Simulation summary

ωB97M-V//r²SCAN+rVV10 gives the reaction Ca* + SiCl4(g) → [1 Si in Ca's place, with 2 Cl adsorbed]* + CaCl2(g) at a top Ca atom (originally bonded to 5 O) on adsorbate-free CaO(100) (A = 1.37 nm² per surface cell) (remark: not checked against measurements) a conversion reaction energy of -2.97 eV.
RPBE//r²SCAN+rVV10 predicts that the reaction Al* + SiBr4(g) → [1 Si in Al's place, with 1 Br adsorbed]* + AlBr3(g) at a top Al atom (originally bonded to 3 O) on bare alpha-Al2O3(0001) (A = 1.37 nm² per surface cell) (remark: not checked against measurements) has a conversion reaction energy of -1.74 eV.
r²SCAN+rVV10 predicts that the reaction Co* + Al(CH3)3(g) → [1 Al in Co's place, with 1 CH3 adsorbed]* + Co(CH3)2(g) at a top Co atom (originally bonded to 5 O) on adsorbate-free CoO(100) (A = 1.42 nm² per surface cell) (remark: not checked against measurements) has a conversion reaction energy of -0.09 eV.
HSE06-D3(BJ)//r²SCAN+rVV10 gives the reaction Ga* + ZrCl4(g) → [1 Zr in Ga's place, with 1 Cl adsorbed]* + GaCl3(g) at a top Ga atom (originally bonded to 3 O) on bare (010) surface of β-Ga2O3 (A = 1.37 nm² per surface cell) (remark: not checked against measurements; the surface is metastable, as it has a lower form) a conversion reaction energy of -2.53 eV.
rev-vdW-DF2//r²SCAN+rVV10 gives the reaction Zn* + SiF4(g) → [1 Si in Zn's place, with 2 F adsorbed]* + ZnF2(g) at a top Zn atom (originally bonded to 3 O) on bare wurtzite ZnO(10-10) (1.34 nm² cell) (remark: not checked against measurements) a conversion reaction energy of 0.54 eV.
rev-vdW-DF2//r²SCAN+rVV10 predicts that the reaction Hf* + NbF5(g) → [1 Nb in Hf's place, with 1 F adsorbed]* + HfF4(g) at a top Hf atom (originally bonded to 6 O) on bare monoclinic HfO2(-111) (1.31 nm² cell) (remark: not checked against measurements) has a conversion reaction energy of -0.72 eV.
HSE06-D3(BJ)//r²SCAN+rVV10 gives the reaction In* + AlCl3(g) → [1 Al in In's place]* + InCl3(g) at a top In atom (originally bonded to 5 O) on clean In2O3(111) slab with the bixbyite structure (A = 1.78 nm² per surface cell) (remark: not checked against measurements) a conversion reaction energy of -0.83 eV.
r²SCAN+rVV10 gives the reaction Ni* + TaCl5(g) → [1 Ta in Ni's place, with 3 Cl adsorbed]* + NiCl2(g) at a top Ni atom (originally bonded to 5 O) on adsorbate-free NiO(100) (A = 1.38 nm² per surface cell) (remark: not checked against measurements) a conversion reaction energy of -2.05 eV.
r²SCAN+rVV10 gives the reaction La* + Al(CH3)3(g) → [1 Al in La's place]* + La(CH3)3(g) at a top La atom (originally bonded to 6 O) on pristine hexagonal La2O3(0001) (A = 1.20 nm² per surface cell) (remark: not checked against measurements) a conversion reaction energy of 4.03 eV.
ωB97M-V//r²SCAN+rVV10 gives the reaction Fe* + Al(CH3)3(g) → [1 Al in Fe's place]* + Fe(CH3)3(g) at a top Fe atom (originally bonded to 5 O) on bare alpha-Fe2O3(01-12) (A = 1.35 nm² per surface cell) (remark: not checked against measurements) a conversion reaction energy of -0.47 eV.
RPBE//r²SCAN+rVV10 predicts that the reaction Cr* + WF6(g) → [1 W in Cr's place, with 3 F adsorbed]* + CrF3(g) at a top Cr atom (originally bonded to 5 O) on adsorbate-free Cr2O3(01-12) (A = 1.32 nm² per surface cell) (remark: not checked against measurements) has a conversion reaction energy of 0.32 eV.
rev-vdW-DF2//r²SCAN+rVV10 gives the reaction Zr* + SiCl4(g) → [1 Si in Zr's place]* + ZrCl4(g) at a top Zr atom (originally bonded to 6 O) on bare monoclinic ZrO2(-111) (1.33 nm² cell) (remark: not checked against measurements) a conversion reaction energy of 0.85 eV.